## Co1 Fe7 in Cmmm
DFT (PBEsol) results
formation enthalpy: 0.00 eV/atom